DFT results

CH$_2$/Ru(0001) precovered with dmbd at a density of 1.3 nm⁻² (1.59 nm² cell, dmbd: 2,3-dimethylbutadiene) was studied in r²SCAN+rVV10//rev-vdW-DF2 (remark: the same calculation in rev-vdW-DF2 missed its lab check on clean surfaces; the clean surface's cell may differ in width), where its ΔΔE_ads vs. clean surface (positive = weaker binding) equals 0.08 eV. polar o-ZrO$_2$ with 6.25% of the cations replaced by Ce (+2% biaxially strained (001) film, disorder represented by a single Zr$_{30}$Ce$_2$O$_{64}$ SQS, concerted polarization flip, polar and spacer layers exchanging roles) was studied in HSE06 on r²SCAN+rVV10 geometries (remark: not checked against measurements; the band's highest image may be no saddle), where its polarization switching barrier equals 32.1 meV per formula unit. An O atom (bonded to 1 In and 2 Ga at 1.87 to 2.17 Å) in indium gallium oxide (amorphous, 2 In per 1 Ga) (non-defective cell, melt-quench realization 5) was studied in HSE06 on r²SCAN geometries (remark: such values missed their lab check; a learned potential made the glass), where its NQCC C_Q for ¹⁷O equals 5.41 MHz. Within optB88-vdW//rev-vdW-DF2, the reaction Al(CH3)3* → Al(CH3)2* + CH3* on Mo(321) precovered with 7.2 Cl per nm² (1.11 nm² cell) (remark: the same calculation in rev-vdW-DF2 missed its lab check on clean surfaces' barriers; the layer rearranges into a higher form than its reference, and a lower one may exist; the clean surface's value is doubtful) is found to have a difference in gas-referenced transition-state energy between the covered and clean surfaces (covered − clean) of 1.95 eV. An O atom (bonded to 2 Ga and 2 Zn at 1.85 to 2.11 Å) in gallium zinc oxide (amorphous, 2 Ga per 1 Zn) (non-defective cell, melt-quench realization 7) was studied in HSE06 on r²SCAN geometries (remark: such values missed their lab check; a learned potential made the glass), where its NQCC C_Q for ¹⁷O equals 3.31 MHz. Within r²SCAN ΔSCF on r²SCAN+rVV10 geometries, an O atom (in CO; bonded to C) of reacted Mo(CO)6 (split into C5MoO5 (on Cu) and CO (on Cu)) on Cu(100) (clean surface) (θ = 0.99 nm⁻²) (remark: its lab check passed, but had no case like this; other products may be lower) is found to have an O 1s core-level binding energy relative to E$_F$ (calibrated against one experimental peak) of 530.76 eV. CH3CH2CH2CH2 adsorbed on Al/Cu-terminated η2-CuAl(001) (axes b < c < a) was studied in rev-vdW-DF2, where its net charge of the adsorbed species by Bader analysis equals -0.74 e, its adsorbate-induced work function change, one adsorbate per 1.23 nm² equals -0.04 eV and its highest harmonic vibrational frequency of the adsorbate equals 3007 1/cm. Within HSE06-D3(BJ)//r²SCAN+rVV10, the reaction Sc* + 3 F* + 2 pyridine(g) → Sc vacancy + ScF3(py)2(g) (py = pyridine) at a top Sc atom (originally bonded to 6 F) on ScF$_3$(100) (6-fold coordinated site) (1.62 nm^2 surface supercell) (remark: not checked against measurements; includes a rearrangement of the surface; the vacancy's form may be peculiar to r2SCAN+rVV10) is found to have a net reaction energy per atom removed of 2.46 eV. Fe on Ga's site next to In on Ga's site in beta-Ga2O3 [C2/m] (charge 0, spin 5/2, on the Ga site with 6 O at a mean 2.00 Å and the Ga site with 6 O at a mean 2.00 Å, about C1 symmetry, nucleus: O with 1 Ga at 1.82 Å, 1 Fe at 1.94 Å and 1 In at 2.10 Å, 1.94 Å from the atom with the most spin) was studied in HSE, where its smallest-magnitude principal value of the ¹⁷O hyperfine tensor equals -10.7 MHz, its ¹⁷O A-tensor eigenvalue of intermediate magnitude equals -12.9 MHz, its ¹⁷O A-tensor eigenvalue of largest magnitude equals -18.8 MHz and its core contribution to the ¹⁷O Fermi contact term equals 3.64 MHz. Within RPBE on r²SCAN geometries, Zn diffusion via vacancies in orthorhombic Rh1 Si1 [Pnma, no. 62] (substitutional on the Si site, paired with a Si vacancy, b < a < c setting) (remark: not checked against measurements; activation energies built on it missed their lab check) is found to have an energy barrier for migration parallel to [010] of 0.74 eV, an upper-bound activation energy for migration in three dimensions of 1.63 eV and a highest saddle-point energy for solute jumps, relative to the most stable solute–vacancy pair of 0.55 eV. Within HSE06 ΔSCF on r²SCAN+rVV10 geometries, an S atom (in CH3O3S, which has no bond to the surface; bonded to 3 O and C; accepting an H bond from N) of reacted MeSO3H (split into CH3O3S (with no bond to the surface) and H (on N)) on amorphous Si$_2$N$_2$O surface with NH$_2$, OH and NH densities of 1.7, 3.4 and 3.4 nm⁻², respectively (θ = 0.85 nm⁻²) (remark: its lab check passed, but had no case like this; one small patch, and a learned potential made the glass; the surface is metastable, as it has a lower form; other products may be lower) is found to have an E$_B$(S 2p3/2) (adsorbate-free surface E$_{vac}$ = 0, calibrated to one experimental line) of 172.68 eV. An O atom (neighbours Zn at 1.97 Å (which has 4 O), Zn at 2.05 Å (4 O), Zn at 2.07 Å (5 O), In at 2.10 Å (6 O)) in indium zinc oxide (amorphous, 1 In per 2 Zn) (quenched sample no. 5, free of defects, convolved with a 1 eV broadening function, energies calibrated on the observed peak of ZnO) was studied in LAK with a full core hole on r²SCAN geometries (remark: such values missed their lab check; a learned potential made the glass), where its O K-edge absorption onset at a cross section of 0.25 Mb equals 532.16 eV, its intensity-weighted mean energy of the O K-edge absorption (528–548 eV) equals 538.48 eV, its photon energy of the 1st of 3 absorption maxima at the oxygen K edge equals 534.0 eV, its E$_{peak}$ (O K-edge XAS, 2nd of 3 peaks) equals 536.9 eV and its O K-edge XANES peak position (peak 3 of 3) equals 547.0 eV.